Calculated properties

According to optB88-vdW, SrBaNCl(11-20) [R3m, #160] (15.7 Å thick film) has an ionization potential of 2.80 eV.

According to HSE06, Sr2NF(001) [Fd-3m, #227] (7.9 Å thick film) has an ionization potential of 2.91 eV.

At the HSE06+D3 level, a sheet of ordered In0.5Ga0.5Se [C2/m, #12] (1-layer slab) shows an ionization potential of 6.27 eV.

At the PBEsol level, a sheet of YFBr2 shows an ionization potential of 7.41 eV.

At the PBEsol level, Hg substituting for Tl in a sheet of CaTlI3 (1 in 6) (remark: doubtful) shows an ionization potential of 5.04 eV.

According to TASK, AgNO3(001) [P2_12_12, #18] (20.4 Å thick film) has an ionization potential of 6.49 eV.

According to r²SCAN, ZnLiPO4(100) [I-4, #82] (7.1 Å thick film) (remark: doubtful: the cell isn't fully relaxed) has an ionization potential of 7.97 eV.

According to TASK, the (100) surface of Ga2Al3P5 [C2] (12.9 Å film) has an ionization potential of 5.30 eV.

According to PBEsol, TlSbF6(100) [C2/m, #12] (11.4 Å thick film) has an ionization potential of 8.44 eV.

At the rev-vdW-DF2 level, a sheet of TiCl2 [C2/m, #12] (1-layer slab) shows an ionization potential of 4.86 eV.

According to PBEsol, TaZn2N3(100) [Cmc2_1, #36] (9.7 Å thick film) has an ionization potential of 5.77 eV.

At the HSE12 level, Al2Ga2InN5(110) [I4mm, #107] (8.6 Å thick film) shows an ionization potential of 5.07 eV.

According to vdW-DF2, Ca2BaP2(10-11) [P-3m1, #164] (7.2 Å thick film) has an ionization potential of 3.72 eV.

At the r²SCAN level, Cu2TlCsCl4(100) [I222, #23] (7.4 Å thick film) shows an ionization potential of 5.57 eV.

At the HISS+SOC level, RhKCs2Cl6(110) [Fm-3m, #225] (14.9 Å thick film) shows an ionization potential of 7.25 eV.

At the BLYP level, the (11-20) surface of CdZn2S3 [R3m] (5.8 Å film) shows an ionization potential of 5.63 eV.